Relaxed structures from a DFT study of the etch step (*N)(*O)2Si(NH2) + HF(g) + NH3(g) → (*N)(*O)2SiF + NH3(g) + NH3(g) (HF replacing NH2, with NH3 as the proton's relay) on amorphous Si2N2O with 1.7 NH2, 3.4 OH and 3.4 NH per nm²

They can include metastable forms, forms that only their symmetry keeps from distorting, and reference structures, such as a clean host or a free molecule. Many lattices were held, and may come from another functional. Learned potentials proposed many of the starting structures, and made any amorphous part.

A slab (1 F, 28 H, 39 N, 18 O and 35 Si atoms), relaxed in r2SCAN+rVV10 with the first 43 atoms held:
121
Lattice="10.922 0 0 0.0679 10.7905 0 0 0 30" pbc="T T F"
H 0.708 9.594 6
H 10.115 7.177 6.79
N 0.896 10.101 6.853
H 7.609 5.787 6.981
H 4.85 7.588 7.139
H 3.106 3.447 7.18
H 0.412 4.178 7.151
H 6.426 8.573 7.281
H 3.903 5.499 7.486
H 7.761 3.693 7.649
O 9.733 1.228 7.785
H 4.053 0.94 7.923
N 7.094 8.241 7.956
Si 10.594 10.637 7.956
N 2.712 3.195 8.079
Si 4.576 6.609 8.206
Si 7.427 6.565 8.23
Si 10.137 7.73 8.165
N 9.49 9.339 8.226
N 7.232 0.273 8.261
Si 1.631 9.395 8.302
H 3.095 9.39 8.338
N 7.762 3.069 8.437
Si 1.142 3.917 8.402
H 6.286 0.528 8.525
Si 8.35 1.501 8.583
N 0.922 7.84 8.628
Si 3.59 1.934 8.909
Si 7.85 9.495 8.861
N 6.018 6.035 9.082
N 8.939 6.819 9.06
N 0.775 10.541 9.269
N 3.588 7.161 9.469
O 0.424 2.97 9.571
N 1.164 5.246 9.554
Si 1.85 6.815 9.665
O 4.874 2.335 9.835
O 2.588 1.441 10.069
Si 8.107 3.356 10.133
N 8.503 1.684 10.305
N 9.365 4.446 10.44
Si 9.002 6.091 10.548
Si 0.161 4.258 10.594
Si 1.456 0.44 10.611
N 7.658 9.656 10.609
Si 6.162 5.465 10.728
N 6.687 3.828 10.952
Si 3.831 7.169 11.188
Si 7.776 0.534 11.254
Si 5.57 2.566 11.286
O 10.336 6.609 11.29
N 2.101 7.253 11.347
O 2.45 10.031 11.271
N 7.521 6.308 11.39
O 4.79 5.879 11.495
N 0.432 1.039 11.889
N 6.268 1.105 11.955
O 4.394 8.361 12.144
Si 1.803 8.777 12.068
N 0.134 9.106 12.082
O 4.613 3.354 12.317
N 0.415 4.019 12.323
Si 7.968 9.206 12.312
N 8.803 10.724 12.536
Si 10.424 7.637 12.557
Si 10.472 10.613 12.698
Si 0.821 2.417 12.876
Si 8 6.409 13.035
N 8.823 7.91 12.974
N 2.449 2.231 13.322
Si 5.913 0.166 13.418
N 6.63 9.332 13.394
Si 3.671 3.37 13.603
Si 10.733 5.067 13.716
N 0.362 6.735 13.704
N 2.311 8.666 13.717
Si 3.982 8.968 13.659
N 4.306 10.679 13.733
N 8.972 5.151 13.763
O 3.18 4.818 14.114
O 10.892 2.149 14.265
N 6.859 6.458 14.29
O 10.727 10.472 14.321
Si 3.231 1.112 14.397
O 6.601 0.987 14.679
Si 6.451 8.109 14.692
Si 1.372 7.668 14.778
N 4.362 2.413 14.889
O 6.799 3.713 14.871
Si 7.698 5.082 15.007
N 4.782 8.223 14.959
N 0.609 4.558 15.146
Si 0.311 0.892 15.263
Si 6.017 2.366 15.306
H 4.256 7.474 15.408
N 2.016 0.656 15.491
Si 2.232 5.012 15.463
H 10.82 9.124 15.525
H 0.275 3.73 15.615
N 2.354 6.676 15.788
O 0.513 8.478 15.904
O 7.409 8.495 15.965
H 7.696 9.412 16.013
H 2.279 10.73 16.185
H 3.267 3.342 16.46
N 8.085 5.3 16.636
O 10.534 0.952 16.688
O 2.813 4.159 16.726
H 2.163 6.91 16.758
H 9.783 1.577 16.915
H 8.564 6.161 16.872
N 6.324 2.231 17.041
H 8.497 4.49 17.104
H 7.491 2.337 17.189
F 8.721 2.59 17.272
H 6.014 1.356 17.454
H 5.913 3.045 17.595
H 6.132 5.192 17.834
H 4.508 4.849 17.893
N 5.423 4.592 18.256
H 5.424 4.766 19.255

A slab (1 F, 28 H, 39 N, 18 O and 35 Si atoms), relaxed in r2SCAN+rVV10 with the first 43 atoms held:
121
Lattice="10.922 0 0 0.0679 10.7905 0 0 0 30" pbc="T T F"
H 0.708 9.594 6
H 10.115 7.177 6.79
N 0.896 10.101 6.853
H 7.609 5.787 6.981
H 4.85 7.588 7.139
H 3.106 3.447 7.18
H 0.412 4.178 7.151
H 6.426 8.573 7.281
H 3.903 5.499 7.486
H 7.761 3.693 7.649
O 9.733 1.228 7.785
H 4.053 0.94 7.923
N 7.094 8.241 7.956
Si 10.594 10.637 7.956
N 2.712 3.195 8.079
Si 4.576 6.609 8.206
Si 7.427 6.565 8.23
Si 10.137 7.73 8.165
N 9.49 9.339 8.226
N 7.232 0.273 8.261
Si 1.631 9.395 8.302
H 3.095 9.39 8.338
N 7.762 3.069 8.437
Si 1.142 3.917 8.402
H 6.286 0.528 8.525
Si 8.35 1.501 8.583
N 0.922 7.84 8.628
Si 3.59 1.934 8.909
Si 7.85 9.495 8.861
N 6.018 6.035 9.082
N 8.939 6.819 9.06
N 0.775 10.541 9.269
N 3.588 7.161 9.469
O 0.424 2.97 9.571
N 1.164 5.246 9.554
Si 1.85 6.815 9.665
O 4.874 2.335 9.835
O 2.588 1.441 10.069
Si 8.107 3.356 10.133
N 8.503 1.684 10.305
N 9.365 4.446 10.44
Si 9.002 6.091 10.548
Si 0.161 4.258 10.594
Si 1.456 0.44 10.611
N 7.658 9.656 10.608
Si 6.162 5.465 10.728
N 6.686 3.828 10.953
Si 3.831 7.169 11.188
Si 7.776 0.533 11.254
Si 5.57 2.565 11.286
O 10.336 6.608 11.291
N 2.101 7.252 11.347
O 2.449 10.031 11.27
N 7.521 6.308 11.39
O 4.79 5.879 11.495
N 0.432 1.039 11.889
N 6.269 1.105 11.954
O 4.394 8.361 12.143
Si 1.802 8.777 12.067
N 0.133 9.105 12.079
O 4.613 3.354 12.317
N 0.414 4.019 12.324
Si 7.967 9.205 12.312
N 8.802 10.724 12.536
Si 10.423 7.637 12.557
Si 10.472 10.613 12.697
Si 0.821 2.416 12.876
Si 7.999 6.408 13.034
N 8.822 7.91 12.974
N 2.448 2.23 13.322
Si 5.913 0.167 13.416
N 6.629 9.332 13.394
Si 3.671 3.37 13.603
Si 10.732 5.068 13.717
N 0.361 6.736 13.706
N 2.31 8.667 13.716
Si 3.981 8.97 13.657
N 4.305 10.681 13.73
N 8.972 5.153 13.766
O 3.18 4.817 14.113
O 10.893 2.148 14.266
N 6.857 6.459 14.29
O 10.73 10.47 14.319
Si 3.23 1.112 14.397
O 6.601 0.988 14.676
Si 6.45 8.109 14.691
Si 1.373 7.669 14.778
N 4.362 2.413 14.89
O 6.796 3.715 14.875
Si 7.697 5.083 15.009
N 4.781 8.225 14.957
N 0.609 4.559 15.146
Si 0.31 0.89 15.263
Si 6.016 2.365 15.305
H 4.254 7.477 15.409
N 2.016 0.657 15.494
Si 2.232 5.011 15.463
H 10.818 9.121 15.531
H 0.273 3.732 15.618
N 2.354 6.675 15.787
O 0.518 8.481 15.906
O 7.405 8.493 15.966
H 7.691 9.41 16.014
H 2.279 10.733 16.189
H 3.262 3.339 16.46
N 8.087 5.298 16.638
O 10.526 0.946 16.685
O 2.813 4.159 16.726
H 2.165 6.91 16.758
H 9.782 1.581 16.909
H 8.567 6.157 16.878
N 6.323 2.226 17.042
H 8.502 4.484 17.096
H 7.481 2.335 17.184
F 8.726 2.595 17.252
H 6.017 1.347 17.451
H 5.91 3.038 17.599
H 6.132 5.18 17.848
H 4.508 4.841 17.904
N 5.421 4.579 18.266
H 5.422 4.747 19.266

A slab (1 F, 28 H, 39 N, 18 O and 35 Si atoms), relaxed in r2SCAN+rVV10 with the first 43 atoms held:
121
Lattice="10.922 0 0 0.0679 10.7905 0 0 0 30" pbc="T T F"
H 0.708 9.594 6
H 10.115 7.177 6.79
N 0.896 10.101 6.853
H 7.609 5.787 6.981
H 4.85 7.588 7.139
H 3.106 3.447 7.18
H 0.412 4.178 7.151
H 6.426 8.573 7.281
H 3.903 5.499 7.486
H 7.761 3.693 7.649
O 9.733 1.228 7.785
H 4.053 0.94 7.923
N 7.094 8.241 7.956
Si 10.594 10.637 7.956
N 2.712 3.195 8.079
Si 4.576 6.609 8.206
Si 7.427 6.565 8.23
Si 10.137 7.73 8.165
N 9.49 9.339 8.226
N 7.232 0.273 8.261
Si 1.631 9.395 8.302
H 3.095 9.39 8.338
N 7.762 3.069 8.437
Si 1.142 3.917 8.402
H 6.286 0.528 8.525
Si 8.35 1.501 8.583
N 0.922 7.84 8.628
Si 3.59 1.934 8.909
Si 7.85 9.495 8.861
N 6.018 6.035 9.082
N 8.939 6.819 9.06
N 0.775 10.541 9.269
N 3.588 7.161 9.469
O 0.424 2.97 9.571
N 1.164 5.246 9.554
Si 1.85 6.815 9.665
O 4.874 2.335 9.835
O 2.588 1.441 10.069
Si 8.107 3.356 10.133
N 8.503 1.684 10.305
N 9.365 4.446 10.44
Si 9.002 6.091 10.548
Si 0.161 4.258 10.594
Si 1.457 0.441 10.606
N 7.65 9.663 10.619
Si 6.161 5.468 10.729
N 6.687 3.83 10.955
Si 3.835 7.186 11.189
Si 7.763 0.543 11.264
Si 5.559 2.574 11.293
O 10.336 6.607 11.29
N 2.104 7.26 11.346
O 2.448 10.039 11.274
N 7.523 6.311 11.384
O 4.801 5.904 11.501
N 0.421 1.042 11.873
N 6.267 1.122 11.989
O 4.389 8.385 12.144
Si 1.802 8.782 12.067
N 0.13 9.105 12.069
O 4.568 3.397 12.264
N 0.423 4.019 12.319
Si 7.955 9.215 12.336
N 8.797 10.733 12.545
Si 10.421 7.638 12.553
Si 10.466 10.613 12.673
Si 0.825 2.413 12.857
Si 7.997 6.411 13.024
N 8.822 7.913 12.979
N 2.445 2.223 13.299
N 6.639 9.34 13.448
Si 5.925 0.187 13.477
Si 3.66 3.384 13.577
Si 10.756 5.071 13.701
N 8.993 5.155 13.745
N 0.37 6.736 13.694
N 2.304 8.684 13.718
Si 3.979 8.984 13.666
N 4.31 10.69 13.767
O 3.155 4.814 14.125
O 10.886 2.146 14.25
N 6.859 6.435 14.276
O 10.752 10.469 14.298
Si 3.249 1.148 14.411
O 6.614 1.022 14.729
Si 6.436 8.082 14.72
N 4.384 2.436 14.817
Si 1.373 7.671 14.772
O 6.801 3.742 14.933
Si 7.747 5.072 14.985
N 4.767 8.207 14.951
Si 0.343 0.883 15.225
N 0.598 4.561 15.158
Si 5.992 2.392 15.354
H 4.223 7.475 15.407
N 2.019 0.75 15.533
H 0.312 3.665 15.524
Si 2.233 5.007 15.491
H 10.81 9.12 15.469
N 2.343 6.68 15.785
O 0.467 8.46 15.879
O 7.297 8.435 16.069
H 7.918 7.739 16.33
H 2.275 0.321 16.415
N 8.392 5.37 16.526
H 9.578 0.653 16.633
O 10.493 0.949 16.648
H 9.398 5.394 16.627
O 2.799 4.272 16.816
H 2.177 6.923 16.757
H 2.954 3.318 16.959
N 6.034 2.251 17.093
H 7.913 5.04 17.353
H 6.66 1.546 17.465
H 4.627 1.978 17.531
H 5.785 6.117 17.491
H 6.201 3.152 17.552
H 4.619 4.979 17.574
F 3.644 1.891 17.775
N 5.558 5.214 17.902
H 5.468 5.386 18.9

A slab (1 F, 28 H, 39 N, 18 O and 35 Si atoms), relaxed in r2SCAN+rVV10 with the first 43 atoms held:
121
Lattice="10.922 0 0 0.0679 10.7905 0 0 0 30" pbc="T T F"
H 0.708 9.594 6
H 10.115 7.177 6.79
N 0.896 10.101 6.853
H 7.609 5.787 6.981
H 4.85 7.588 7.139
H 3.106 3.447 7.18
H 0.412 4.178 7.151
H 6.426 8.573 7.281
H 3.903 5.499 7.486
H 7.761 3.693 7.649
O 9.733 1.228 7.785
H 4.053 0.94 7.923
N 7.094 8.241 7.956
Si 10.594 10.637 7.956
N 2.712 3.195 8.079
Si 4.576 6.609 8.206
Si 7.427 6.565 8.23
Si 10.137 7.73 8.165
N 9.49 9.339 8.226
N 7.232 0.273 8.261
Si 1.631 9.395 8.302
H 3.095 9.39 8.338
N 7.762 3.069 8.437
Si 1.142 3.917 8.402
H 6.286 0.528 8.525
Si 8.35 1.501 8.583
N 0.922 7.84 8.628
Si 3.59 1.934 8.909
Si 7.85 9.495 8.861
N 6.018 6.035 9.082
N 8.939 6.819 9.06
N 0.775 10.541 9.269
N 3.588 7.161 9.469
O 0.424 2.97 9.571
N 1.164 5.246 9.554
Si 1.85 6.815 9.665
O 4.874 2.335 9.835
O 2.588 1.441 10.069
Si 8.107 3.356 10.133
N 8.503 1.684 10.305
N 9.365 4.446 10.44
Si 9.002 6.091 10.548
Si 0.161 4.258 10.594
Si 1.452 0.444 10.609
N 7.656 9.659 10.623
Si 6.16 5.466 10.727
N 6.688 3.829 10.953
Si 3.834 7.181 11.186
Si 7.771 0.539 11.264
Si 5.568 2.568 11.29
O 10.334 6.621 11.286
N 2.102 7.264 11.346
O 2.443 10.04 11.277
N 7.52 6.313 11.38
O 4.795 5.895 11.498
N 0.418 1.041 11.884
N 6.274 1.115 11.985
O 4.404 8.379 12.134
Si 1.798 8.784 12.071
N 0.129 9.116 12.108
O 4.595 3.381 12.284
N 0.428 4.025 12.314
Si 7.962 9.212 12.341
Si 10.419 7.639 12.56
N 8.795 10.733 12.554
Si 10.464 10.625 12.711
Si 0.826 2.422 12.854
Si 7.999 6.401 13.02
N 8.819 7.907 12.984
N 2.451 2.226 13.278
Si 5.931 0.188 13.471
N 6.654 9.339 13.472
Si 3.657 3.385 13.571
Si 3.987 8.978 13.65
N 8.99 5.146 13.722
Si 10.747 5.07 13.699
N 0.371 6.735 13.694
N 2.315 8.676 13.715
N 4.319 10.684 13.74
O 3.149 4.828 14.084
O 10.905 2.179 14.253
N 6.859 6.412 14.269
O 10.706 10.517 14.348
Si 3.242 1.128 14.371
O 6.586 1.031 14.736
Si 6.426 8.047 14.709
N 4.34 2.436 14.849
Si 1.377 7.669 14.769
O 6.817 3.689 14.874
N 4.761 8.194 14.939
Si 7.735 5.027 14.966
N 0.594 4.581 15.153
Si 0.342 0.941 15.261
Si 5.954 2.407 15.408
H 4.211 7.463 15.391
H 10.884 9.193 15.404
N 2.032 0.674 15.47
Si 2.232 5.011 15.458
H 0.282 3.729 15.592
N 2.344 6.677 15.785
O 0.48 8.499 15.854
H 7.63 0.117 16.08
O 7.3 8.374 16.068
H 2.245 0.002 16.199
H 3.314 3.352 16.365
H 7.63 7.565 16.489
N 8.302 5.274 16.551
H 9.224 5.699 16.589
O 10.592 1.05 16.699
O 2.819 4.126 16.688
H 2.199 6.917 16.761
N 7.975 0.056 17.047
H 9.898 1.745 16.979
N 5.964 2.286 17.102
H 8.333 4.428 17.124
H 8.874 10.261 17.064
H 8.226 1.055 17.354
F 8.725 2.463 17.435
H 5.144 2.598 17.603
H 6.82 2.56 17.579
H 7.303 10.427 17.599

A slab (1 F, 28 H, 39 N, 18 O and 35 Si atoms), relaxed in r2SCAN+rVV10 with the first 43 atoms held:
121
Lattice="10.922 0 0 0.0679 10.7905 0 0 0 30" pbc="T T F"
H 0.708 9.594 6
H 10.115 7.177 6.79
N 0.896 10.101 6.853
H 7.609 5.787 6.981
H 4.85 7.588 7.139
H 3.106 3.447 7.18
H 0.412 4.178 7.151
H 6.426 8.573 7.281
H 3.903 5.499 7.486
H 7.761 3.693 7.649
O 9.733 1.228 7.785
H 4.053 0.94 7.923
N 7.094 8.241 7.956
Si 10.594 10.637 7.956
N 2.712 3.195 8.079
Si 4.576 6.609 8.206
Si 7.427 6.565 8.23
Si 10.137 7.73 8.165
N 9.49 9.339 8.226
N 7.232 0.273 8.261
Si 1.631 9.395 8.302
H 3.095 9.39 8.338
N 7.762 3.069 8.437
Si 1.142 3.917 8.402
H 6.286 0.528 8.525
Si 8.35 1.501 8.583
N 0.922 7.84 8.628
Si 3.59 1.934 8.909
Si 7.85 9.495 8.861
N 6.018 6.035 9.082
N 8.939 6.819 9.06
N 0.775 10.541 9.269
N 3.588 7.161 9.469
O 0.424 2.97 9.571
N 1.164 5.246 9.554
Si 1.85 6.815 9.665
O 4.874 2.335 9.835
O 2.588 1.441 10.069
Si 8.107 3.356 10.133
N 8.503 1.684 10.305
N 9.365 4.446 10.44
Si 9.002 6.091 10.548
Si 0.161 4.258 10.594
Si 1.455 0.441 10.61
N 7.656 9.655 10.615
Si 6.157 5.461 10.724
N 6.685 3.825 10.954
Si 3.831 7.174 11.19
Si 7.769 0.535 11.256
Si 5.566 2.562 11.293
O 10.328 6.613 11.298
N 2.1 7.256 11.347
O 2.444 10.031 11.273
N 7.52 6.308 11.37
O 4.789 5.882 11.493
N 0.431 1.042 11.887
N 6.262 1.098 11.958
Si 1.794 8.778 12.069
N 0.124 9.109 12.09
O 4.393 8.366 12.151
O 4.618 3.349 12.334
N 0.418 4.024 12.323
Si 7.96 9.214 12.328
N 8.796 10.73 12.542
Si 10.413 7.641 12.565
Si 10.467 10.622 12.7
Si 0.827 2.42 12.873
Si 7.988 6.407 13.007
N 8.81 7.908 12.983
N 2.45 2.233 13.329
Si 5.913 0.182 13.446
N 6.633 9.336 13.432
Si 3.675 3.37 13.62
Si 10.74 5.07 13.716
N 0.359 6.737 13.705
N 2.302 8.673 13.718
Si 3.97 8.984 13.661
N 8.972 5.164 13.767
N 4.3 10.691 13.752
O 3.176 4.819 14.122
N 6.79 6.415 14.199
O 10.885 2.166 14.251
O 10.72 10.488 14.325
Si 3.219 1.122 14.423
O 6.597 1.027 14.679
Si 6.414 8.057 14.662
O 6.786 3.713 14.849
Si 1.366 7.67 14.78
N 4.345 2.418 14.924
Si 7.67 5.074 14.948
N 4.763 8.228 14.963
N 0.599 4.571 15.16
Si 0.278 0.922 15.278
Si 5.999 2.38 15.374
H 4.224 7.486 15.412
H 10.869 9.182 15.436
N 1.988 0.684 15.514
Si 2.232 5.011 15.477
H 0.287 3.716 15.595
N 2.342 6.681 15.792
O 0.486 8.5 15.876
O 7.359 8.328 15.992
H 2.247 10.772 16.221
H 7.842 7.517 16.272
H 3.312 3.368 16.426
N 8.153 5.545 16.53
O 10.401 1.026 16.64
O 2.81 4.146 16.727
H 7.894 9.813 16.684
H 9.035 5.119 16.81
H 2.177 6.918 16.766
H 9.045 0.262 16.91
H 9.752 2.089 16.949
H 7.37 0.596 17.145
N 6.267 2.23 17.066
F 9.109 2.912 17.199
N 8.169 10.655 17.231
H 7.486 5.309 17.259
H 7.115 2.689 17.4
H 5.495 2.379 17.7
H 8.254 10.393 18.208

A slab (1 F, 28 H, 39 N, 18 O and 35 Si atoms), relaxed in r2SCAN+rVV10 with the first 43 atoms held:
121
Lattice="10.922 0 0 0.0679 10.7905 0 0 0 30" pbc="T T F"
H 0.708 9.594 6
H 10.115 7.177 6.79
N 0.896 10.101 6.853
H 7.609 5.787 6.981
H 4.85 7.588 7.139
H 3.106 3.447 7.18
H 0.412 4.178 7.151
H 6.426 8.573 7.281
H 3.903 5.499 7.486
H 7.761 3.693 7.649
O 9.733 1.228 7.785
H 4.053 0.94 7.923
N 7.094 8.241 7.956
Si 10.594 10.637 7.956
N 2.712 3.195 8.079
Si 4.576 6.609 8.206
Si 7.427 6.565 8.23
Si 10.137 7.73 8.165
N 9.49 9.339 8.226
N 7.232 0.273 8.261
Si 1.631 9.395 8.302
H 3.095 9.39 8.338
N 7.762 3.069 8.437
Si 1.142 3.917 8.402
H 6.286 0.528 8.525
Si 8.35 1.501 8.583
N 0.922 7.84 8.628
Si 3.59 1.934 8.909
Si 7.85 9.495 8.861
N 6.018 6.035 9.082
N 8.939 6.819 9.06
N 0.775 10.541 9.269
N 3.588 7.161 9.469
O 0.424 2.97 9.571
N 1.164 5.246 9.554
Si 1.85 6.815 9.665
O 4.874 2.335 9.835
O 2.588 1.441 10.069
Si 8.107 3.356 10.133
N 8.503 1.684 10.305
N 9.365 4.446 10.44
Si 9.002 6.091 10.548
Si 0.161 4.258 10.594
Si 1.462 0.437 10.608
N 7.65 9.66 10.617
Si 6.158 5.46 10.724
N 6.686 3.826 10.953
Si 3.829 7.172 11.191
Si 7.761 0.542 11.261
Si 5.563 2.565 11.297
O 10.33 6.612 11.295
N 2.097 7.251 11.348
O 2.449 10.023 11.264
N 7.52 6.311 11.369
O 4.794 5.888 11.495
N 0.453 1.045 11.893
N 6.259 1.106 11.974
Si 1.794 8.775 12.064
N 0.125 9.112 12.079
O 4.379 8.365 12.157
O 4.603 3.361 12.311
N 0.422 4.027 12.321
Si 7.953 9.22 12.332
N 8.8 10.734 12.54
Si 10.41 7.646 12.555
Si 10.469 10.626 12.682
Si 0.871 2.431 12.864
Si 7.987 6.413 13.005
N 8.811 7.915 12.977
N 2.471 2.252 13.378
N 6.626 9.342 13.436
Si 5.895 0.197 13.47
Si 3.75 3.356 13.662
Si 10.725 5.067 13.709
N 0.339 6.738 13.708
N 2.284 8.672 13.72
Si 3.953 8.988 13.663
N 8.949 5.151 13.762
N 4.28 10.684 13.762
O 3.212 4.816 14.124
O 10.896 2.175 14.234
N 6.805 6.45 14.204
O 10.723 10.487 14.317
Si 3.258 1.147 14.47
O 6.596 0.977 14.713
Si 6.393 8.07 14.654
Si 1.356 7.664 14.776
N 4.428 2.389 14.928
O 6.562 3.867 14.963
Si 7.632 5.08 14.956
N 4.742 8.225 14.964
Si 0.302 0.925 15.224
N 0.594 4.579 15.158
H 4.215 7.463 15.391
H 10.83 9.149 15.442
N 1.981 0.682 15.549
H 0.355 3.662 15.504
Si 2.248 5.001 15.454
Si 6.185 2.346 15.55
N 2.329 6.672 15.787
O 0.474 8.493 15.884
O 7.303 8.329 16.025
F 7.89 2.329 16.236
H 2.223 10.694 16.177
H 3.437 3.421 16.331
H 7.717 7.498 16.347
H 9.53 1.697 16.375
N 8.233 5.511 16.515
O 10.312 1.128 16.563
H 9.247 5.57 16.552
O 2.818 4.098 16.683
H 2.171 6.9 16.763
H 7.471 9.697 16.853
H 8.443 0.229 16.983
N 5.727 2.018 17.219
H 6.818 0.486 17.324
H 7.916 4.944 17.291
N 7.677 10.585 17.388
H 4.745 2.083 17.451
H 6.274 2.487 17.929
H 7.866 10.362 18.36

A slab (1 F, 28 H, 39 N, 18 O and 35 Si atoms), relaxed in r2SCAN+rVV10 with the first 43 atoms held:
121
Lattice="10.922 0 0 0.0679 10.7905 0 0 0 30" pbc="T T F"
H 0.708 9.594 6
H 10.115 7.177 6.79
N 0.896 10.101 6.853
H 7.609 5.787 6.981
H 4.85 7.588 7.139
H 3.106 3.447 7.18
H 0.412 4.178 7.151
H 6.426 8.573 7.281
H 3.903 5.499 7.486
H 7.761 3.693 7.649
O 9.733 1.228 7.785
H 4.053 0.94 7.923
N 7.094 8.241 7.956
Si 10.594 10.637 7.956
N 2.712 3.195 8.079
Si 4.576 6.609 8.206
Si 7.427 6.565 8.23
Si 10.137 7.73 8.165
N 9.49 9.339 8.226
N 7.232 0.273 8.261
Si 1.631 9.395 8.302
H 3.095 9.39 8.338
N 7.762 3.069 8.437
Si 1.142 3.917 8.402
H 6.286 0.528 8.525
Si 8.35 1.501 8.583
N 0.922 7.84 8.628
Si 3.59 1.934 8.909
Si 7.85 9.495 8.861
N 6.018 6.035 9.082
N 8.939 6.819 9.06
N 0.775 10.541 9.269
N 3.588 7.161 9.469
O 0.424 2.97 9.571
N 1.164 5.246 9.554
Si 1.85 6.815 9.665
O 4.874 2.335 9.835
O 2.588 1.441 10.069
Si 8.107 3.356 10.133
N 8.503 1.684 10.305
N 9.365 4.446 10.44
Si 9.002 6.091 10.548
Si 0.161 4.258 10.594
Si 1.461 0.437 10.608
N 7.654 9.66 10.616
Si 6.16 5.462 10.725
N 6.688 3.827 10.953
Si 3.83 7.169 11.19
Si 7.767 0.539 11.259
Si 5.568 2.564 11.29
O 10.333 6.61 11.294
N 2.098 7.249 11.349
O 2.45 10.023 11.264
N 7.52 6.311 11.378
O 4.794 5.885 11.495
N 0.45 1.043 11.893
N 6.264 1.106 11.968
Si 1.798 8.775 12.064
N 0.129 9.11 12.077
O 4.382 8.362 12.152
O 4.604 3.362 12.3
N 0.417 4.024 12.323
Si 7.956 9.218 12.33
N 8.803 10.733 12.539
Si 10.412 7.644 12.554
Si 10.472 10.621 12.687
Si 0.858 2.427 12.866
Si 7.987 6.417 13.019
N 8.815 7.915 12.975
N 2.467 2.254 13.364
N 6.624 9.341 13.423
Si 5.895 0.185 13.45
Si 3.736 3.366 13.637
Si 10.722 5.067 13.712
N 0.338 6.738 13.711
N 2.292 8.669 13.72
Si 3.963 8.979 13.661
N 4.282 10.682 13.742
N 8.947 5.146 13.762
O 3.203 4.823 14.106
O 10.904 2.165 14.247
N 6.832 6.469 14.248
O 10.733 10.48 14.316
Si 3.256 1.141 14.439
O 6.573 0.973 14.706
Si 6.419 8.102 14.687
Si 1.359 7.665 14.776
N 4.421 2.403 14.907
O 6.558 3.871 14.982
Si 7.647 5.084 14.979
N 4.755 8.235 14.966
Si 0.316 0.908 15.232
N 0.596 4.575 15.158
Si 2.246 5.004 15.445
H 4.235 7.474 15.403
N 2.005 0.669 15.535
Si 6.165 2.34 15.51
H 0.344 3.667 15.519
H 10.798 9.115 15.507
N 2.337 6.67 15.784
O 0.495 8.482 15.903
O 7.318 8.448 16.026
H 2.239 10.633 16.105
H 3.429 3.404 16.251
F 7.675 2.287 16.376
H 7.748 7.662 16.4
H 9.491 1.388 16.473
N 8.266 5.405 16.545
O 10.405 1.082 16.612
H 9.264 5.593 16.565
O 2.846 4.087 16.654
H 2.162 6.896 16.759
H 4.5 1.841 17.291
N 5.506 1.982 17.253
H 8.051 4.729 17.266
H 7.145 9.937 17.265
H 6.033 1.106 17.62
H 5.736 2.736 17.897
N 7.093 10.606 18.04
H 7.959 0.202 18.14
H 6.904 10.064 18.876

A slab (1 F, 28 H, 39 N, 18 O and 35 Si atoms), relaxed in r2SCAN+rVV10 with the first 43 atoms held:
121
Lattice="10.922 0 0 0.0679 10.7905 0 0 0 30" pbc="T T F"
H 0.708 9.594 6
H 10.115 7.177 6.79
N 0.896 10.101 6.853
H 7.609 5.787 6.981
H 4.85 7.588 7.139
H 3.106 3.447 7.18
H 0.412 4.178 7.151
H 6.426 8.573 7.281
H 3.903 5.499 7.486
H 7.761 3.693 7.649
O 9.733 1.228 7.785
H 4.053 0.94 7.923
N 7.094 8.241 7.956
Si 10.594 10.637 7.956
N 2.712 3.195 8.079
Si 4.576 6.609 8.206
Si 7.427 6.565 8.23
Si 10.137 7.73 8.165
N 9.49 9.339 8.226
N 7.232 0.273 8.261
Si 1.631 9.395 8.302
H 3.095 9.39 8.338
N 7.762 3.069 8.437
Si 1.142 3.917 8.402
H 6.286 0.528 8.525
Si 8.35 1.501 8.583
N 0.922 7.84 8.628
Si 3.59 1.934 8.909
Si 7.85 9.495 8.861
N 6.018 6.035 9.082
N 8.939 6.819 9.06
N 0.775 10.541 9.269
N 3.588 7.161 9.469
O 0.424 2.97 9.571
N 1.164 5.246 9.554
Si 1.85 6.815 9.665
O 4.874 2.335 9.835
O 2.588 1.441 10.069
Si 8.107 3.356 10.133
N 8.503 1.684 10.305
N 9.365 4.446 10.44
Si 9.002 6.091 10.548
Si 0.161 4.258 10.594
Si 1.461 0.437 10.608
N 7.654 9.659 10.616
Si 6.16 5.463 10.726
N 6.688 3.827 10.953
Si 3.83 7.169 11.19
Si 7.767 0.539 11.259
Si 5.568 2.564 11.291
O 10.333 6.609 11.294
N 2.098 7.249 11.349
O 2.45 10.024 11.264
N 7.52 6.311 11.379
O 4.794 5.885 11.496
N 0.451 1.043 11.893
N 6.264 1.106 11.968
Si 1.798 8.775 12.063
N 0.129 9.11 12.076
O 4.382 8.363 12.151
O 4.604 3.361 12.301
N 0.418 4.024 12.323
Si 7.956 9.218 12.33
N 8.803 10.733 12.538
Si 10.413 7.644 12.553
Si 10.472 10.621 12.686
Si 0.859 2.427 12.867
Si 7.988 6.417 13.019
N 8.816 7.916 12.975
Si 5.895 0.184 13.45
N 2.468 2.254 13.366
N 6.624 9.341 13.422
Si 3.737 3.366 13.639
Si 10.723 5.067 13.711
N 0.339 6.738 13.711
N 2.291 8.669 13.719
Si 3.962 8.979 13.659
N 4.282 10.682 13.743
N 8.948 5.146 13.761
O 3.204 4.822 14.107
O 10.904 2.166 14.247
N 6.836 6.471 14.252
O 10.734 10.479 14.315
Si 3.257 1.141 14.44
O 6.575 0.972 14.705
Si 6.419 8.103 14.689
Si 1.359 7.665 14.776
N 4.423 2.402 14.909
O 6.557 3.872 14.98
Si 7.649 5.084 14.98
N 4.754 8.231 14.963
Si 0.316 0.908 15.232
N 0.597 4.575 15.157
Si 2.248 5.004 15.446
H 4.233 7.472 15.401
N 2.004 0.667 15.535
Si 6.17 2.34 15.507
H 0.345 3.667 15.519
H 10.798 9.116 15.505
N 2.337 6.671 15.784
O 0.495 8.482 15.902
O 7.313 8.453 16.03
H 2.237 10.63 16.103
H 3.427 3.404 16.256
F 7.687 2.292 16.364
H 7.743 7.669 16.407
H 9.49 1.397 16.466
N 8.268 5.398 16.546
O 10.401 1.082 16.61
H 9.263 5.602 16.565
O 2.845 4.089 16.657
H 2.164 6.897 16.759
H 4.519 1.829 17.292
N 5.522 1.987 17.254
H 8.069 4.708 17.258
H 7.16 9.946 17.286
H 6.064 1.124 17.63
H 5.736 2.756 17.885
N 7.145 10.634 18.045
H 8.015 0.234 18.086
H 7.004 10.114 18.905
